Computed values

We ran r2SCAN+rVV10//rev-vdW-DF2 on the reaction Rh(EtCp)(cod)* + O* → Rh(EtCp)* + cyclo[CH(O)CH2CH2CHCHCH2CH2CH]* on Rh(100) (cod: 1,5-cyclooctadiene) (remark: the same calculation in rev-vdW-DF2 missed its lab check; an adsorbed state has a lower form, perhaps behind a barrier; only an estimate, as no saddle converged) and found that its energy barrier measured from the isolated adsorbed reactants is 3.48 eV.
When the reaction RuCp2* + H* → Ru(Cp)* + CpH* on Ru(10-15) precovered with 11.8 H per nm² (1.69 nm² cell) is calculated with optB88-vdW//rev-vdW-DF2 (remark: the same calculation in rev-vdW-DF2 missed its lab check on clean surfaces' barriers; an adsorbate's ring lies on the surface, and has nearly left its metal; the barrier may be far too high, as the path may not begin at the reactant's lowest pose; the barrier may be too low, as DFT didn't follow the whole path; DFT didn't follow the whole path), the energy barrier measured from the isolated adsorbed reactants is 1.58 eV.